Computed values

formula, case, theory, remark, log10 of the complex formation constant at 25 °C
displacement of 2 H2O from [Ni(H2O)6]²⁺(aq) by C3H2O4²⁻(aq) to form [Ni(C3H2O4)(H2O)4](aq), "ligand, in any protonation state: malonate", r2SCAN-D4/SMD//B3LYP-D4 with 12 explicit outer waters, the same calculation in ωB97M-V/SMD missed its lab check; the method's mean absolute error on like measurements is 1.9 log units, 7.4